Calculated properties

Compound; Symmetry; Theory; Result
hexagonal Nb4MoC2N3; P-6m2, #187; HSEsol; near-Fermi-level density of states (DOS, window half-width ≈ 0.2 eV) 0.281 states/eV per atom
Sc7InN8; P4/mmm; SG4; V/N 11.4 Å³/atom